Computed values

MoSi2-type Hf2Cu (103)
functional: r2SCAN meta-GGA
work function Φ: 4.12 eV

wurtzite magnesium selenide
functional: r2SCAN meta-GGA
BTE-calculated LTC along the a axis at 300 K using r2SCAN: 23.59 W/m·K
lattice thermal cond. κ_latt ∥ b (T = 300 K, r2SCAN, Boltzmann eq.): 23.59 W/m·K
lattice thermal conductivity along the c axis at 300 K (BTE, r2SCAN): 27.50 W/m·K
phonon mean free path at 50% cumulative lattice thermal conductivity at 300 K (BTE, r2SCAN): 87.4 nm
Tr(κL)/3 of the isotopically pure material at 300 K (BTE, r2SCAN functional): 27.47 W/m·K
relative weight of four-phonon processes in the scattering of heat-conducting phonons at 300 K (r2SCAN Boltzmann transport): 18.3 %

Li2SiSe3 (Cc)
functional: r2SCAN+rVV10
shear modulus G: 14 GPa
elastic modulus: 37 GPa

monazite-type BiPO4 (P21/c)
functional: r2SCAN+rVV10
volumetric mass density: 6.89 g/cm3
decomposition energy ΔEd (compound minus competing phases): -104 meV atom⁻¹
cohesive energy (E_coh): 5.07 eV per atom
experiment: BiPO4 (P21/m): density = 6.323 g/cm³

Bi3AsSe3 (P21/m)
functional: r2SCAN with independent particles and HSE06's gap
variation of the optical absorption onset with polarisation: 0.31 eV
ε∞ (IPA): 19.13
maximum theoretical power conversion efficiency (PCE) of a solar absorber layer 500 nm thick: 28.5 %
optical absorption coefficient α at 589 nm: 51.11 per μm

YIrGe (Pnma)
functional: r2SCAN meta-GGA
volumetric mass density: 10.39 g/cm3
decomposition energy ΔEd (compound minus competing phases): 24 meV atom⁻¹
cohesive energy (E_coh): 6.03 eV per atom
density of states at the Fermi energy: 0.52 per eV per atom

InGe2Te3 (010) (Immm)
functional: r2SCAN+rVV10
work function Φ: 4.36 eV

Cu2Ni3Se8 (R-3m)
functional: r2SCAN meta-GGA
volumetric mass density: 6.39 g/cm3
decomposition energy ΔEd (compound minus competing phases): 103 meV atom⁻¹
cohesive energy (E_coh): 3.41 eV per atom
density of states at the Fermi energy: 0.65 per eV per atom

K4CdP2 (R-3m)
functional: HSE06 hybrid DFT
mean atomic volume: 36.5 Å3/atom

DyNi4Si (Cmmm), (131) surface, no spin
functional: r2SCAN meta-GGA
work function Φ: 4.19 eV

FeNbTe3 (P21/m)
functional: r2SCAN+rVV10
shear modulus G: 21 GPa
elastic modulus: 50 GPa

AcPtGe3 (I4mm)
functional: r2SCAN+rVV10
formation energy per atom: -0.81 eV per atom

LaIr3 (R-3m)
functional: optB86b-vdW
mean atomic volume: 18.5 Å3/atom

YMn4Ga4Al4 (I4/mmm)
functional: r2SCAN meta-GGA
total magnetic moment per atom: 0.85 μ_B/atom

SrZnGe (P-6m2)
functional: r2SCAN, from the Fermi surface
⟨ħω_p⟩: 2.71 eV

Pd6Ag3Sb (C2/m)
functional: r2SCAN meta-GGA
total magnetic moment per atom: 0.00 μ_B/atom

LiMn2Al8 (P21/c), gap: HSE06, wavelength: 248, period: 100, width: 30, height: 150
functional: Meep, on r2SCAN
WGP extinction ratio at 248 nm: 24.7 dB
WGP transmittance at 248 nm: 57 %

Fe3Ni13 (P-6m2)
functional: r2SCAN+DMFT at 600 K with a fixed double counting, paramagnetic, with an assumed rate for phonons
electrical resistivity at 600 K from dynamical mean-field theory: 75 μΩ·cm

Sc2RhIn (Fm-3m)
functional: r2SCAN+rVV10, for the best-conducting or the mean polarisation
remark: above a zero of ε1 at 1.83 eV that is too damped to count
energy of the first plasmon for the polarisation of highest conductivity or averaged over polarisations: 13.08 eV

sinoite (disilicon dinitride oxide)
functional: HSE06 hybrid DFT
computed bandgap energy: 6.61 eV

Al2BiP (102) (I-42d)
functional: r2SCAN+rVV10
surface formation energy: 0.79 J m⁻²

Hg2SnSe4 (I-4)
functional: Boltzmann equation in r2SCAN+rVV10
relative coherence contribution to the lattice thermal conductivity at 300 K (BTE, r2SCAN): 7.41 %
ratio of maximum to minimum directional lattice thermal conductivity at 300 K from the Boltzmann transport equation with the r2SCAN functional: 1.40
r2SCAN BTE phonon thermal conductivity κph in the direction of poorest heat conduction at 300 K: 0.77 W/m·K
mean ratio of phonon line width to phonon frequency at 300 K (DFT-BTE, r2SCAN): 4.31 %
orientation-averaged phonon thermal conductivity at 300 K from r²SCAN Boltzmann transport calculations: 0.97 W/m·K
average lattice thermal conductivity at 300 K for a grain size of 20 nm (r2SCAN+rVV10): 0.428 W/m·K

ScNiP (Pnma), (112) surface, no spin
functional: r2SCAN meta-GGA
surface formation energy: 1.72 J m⁻²

gallium dibromide (Pnna)
functional: r2SCAN meta-GGA
CBM effective mass: 1.11 mₑ

magnesite (MgCO3) (R-3c)
functional: r2SCAN+U
κL along a at 300 K (BTE, r2SCAN+U): 17.79 W/m·K
b-axis lattice thermal conductivity κl at T = 300 K from Boltzmann transport theory at the r²SCAN+U level: 17.79 W/m·K
lattice thermal conductivity along the c axis at 300 K (BTE, r2SCAN+U): 17.67 W/m·K
maximum directional κL at 300 K from the r2SCAN+U phonon Boltzmann transport equation: 17.79 W/m·K
thermal-conductivity-weighted median phonon mean free path Λ50 at 300 K (Boltzmann transport, r2SCAN with Hubbard U): 21.8 nm
average lattice thermal conductivity of the isotopically pure crystal at 300 K (BTE, r2SCAN+U): 18.21 W/m·K
experiment: thermal conductivity = 5.82 W/(m K) (magnesite, 298 K, natural), thermal conductivity = 5.83 W/(m K) (magnesite, polycrystal, 298 K)

FeCo4Al3 (P4/mmm)
functional: r2SCAN meta-GGA
volumetric mass density: 6.81 g/cm3
decomposition energy ΔEd (compound minus competing phases): 21 meV atom⁻¹
cohesive energy (E_coh): 4.73 eV per atom
density of states at the Fermi energy: 0.23 per eV per atom

Fe8Si (110) (C2/m)
functional: r2SCAN meta-GGA
surface formation energy: 2.52 J m⁻²

SrGeTeO6 (P312)
functional: MPB, on r2SCAN with the gap of HSE06
shortest anomalous-dispersion wavelength λ_min of a waveguide: 605 nm

CuFeGaO4 (Imma)
functional: r2SCAN+U
shear modulus G: 73 GPa
elastic modulus: 192 GPa

LiCu2TaSe4 (P-42m)
functional: HSE06 hybrid DFT
formation energy per atom: -0.83 eV per atom

Ti3Ga2N (P4132)
functional: isotropic Eliashberg theory in r2SCAN
r2SCAN superconducting transition temperature from isotropic Eliashberg theory: 0.5 K

SrCuSbOSe2 (P21/m)
functional: r2SCAN+rVV10 with the gap of HSE06, with independent particles
film extinction coefficient at 193 nm: 1.97
thin-film refractive index (n) at λ = 193 nm: 1.80